Simulation summary

According to RPBE-D3//r2SCAN+rVV10, H₂ adsorbed on chlorinated m-HfO₂(-111) (2.3 nm⁻² terminal Cl, 6.9 nm⁻² bridging Cl) (molecular adsorption, coverage 0.76 nm⁻²) (remark: not checked against measurements) has an adsorption energy (negative if bound) of -0.08 eV.